Simulation summary

## K2BaPuF8 (space group I-4m2)
r2SCAN+U results
electrons per atom (filled shells, Pu 5f): 4.6
band centre from the valence band top (filled shells, Pu 5f): -1.05 eV
electrons per atom (filled shells, F 2p): 5.6
band centre from the valence band top (filled shells, F 2p): -2.31 eV